rutile SnO2 (P42/mnm), Ag on Sn's site, charge -1, spin 1, about D2h symmetry, nucleus: Sn with 6 O at 2.02 to 2.08 Å, 3.71 Å from the atom with the most spin, mean of 4 alike; DD-PBE0 on HSE06 geometries (remark: the isotropic part lacks core polarization); isotropic component of the tin-119 hyperfine tensor 18.3 MHz; A_dip(¹¹⁹Sn) (A∥ = A_iso + 2A_dip) -2.31 MHz